According to r²SCAN+rVV10, Nb_5 cluster adsorbed on a freestanding MoS$_2$ monolayer with a top-side S vacancy concentration of 1/16 (most stable configuration found, no reaction with the surface) (remark: this method missed its lab check; rests on an intact structure that is metastable against reacting with the surface) has an energy per atom above the bulk-metal reference of 1.89 eV and an E$_{bind}$ per atom, free-atom reference (positive = stable) of 4.87 eV.
According to DFT-PBEsol, a 5-atom Rh cluster on θ-TaN(0001), with a full layer of NH in the places of the next N (lowest form found, unreacted with the surface) (remark: the same calculation in r2SCAN+rVV10 missed its lab check; rests on an intact structure that is metastable against reacting with the surface; an idealized termination) has an energy per atom above the bulk-metal reference of 2.65 eV, an E$_{bind}$ per atom, free-atom reference (positive = stable) of 4.02 eV and a dissociation energy into adsorbed 3-atom and 2-atom clusters of 0.67 eV.